Calculated properties

Compound, System, Theory, Remark, ¹⁷O quadrupolar coupling constant C_Q [MHz], Electric field gradient asymmetry parameter
"amorphous multicomponent oxide with In, Ga and Zn cations in a mole ratio of 4:1:1", "O atom (bonded to 3 In; 2.96 Å from the defect) at interstitial H (charge +1; as a hydroxyl; nearest metals In at 2.4 Å, In at 2.6 Å, In at 2.7 Å, Zn at 2.7 Å and In at 3.1 Å)", r2SCAN meta-GGA, such values missed their lab check; a learned potential made the glass, 4.87, 0.33